Compound  System  Theory  Remark  Energy above the polar Pca2_1 film [meV per formula unit]
non-polar orthorhombic Hf₀.₅Zr₀.₅O₂ (space group Pbcn)  epitaxial constraint: polar phase (101), biaxial strain +3%, orientation of lowest energy for this phase, 1 SQS, Hf₁₆Zr₁₆O₆₄  DFT-PBEsol  not checked against measurements  25.5